- BaSO4 [Pnma]: r2SCAN (remark: with a line 98% as strong at 1170 cm⁻¹) frequency of the most intense IR-active phonon from 770 to 1250 cm⁻¹ 1064 cm^-1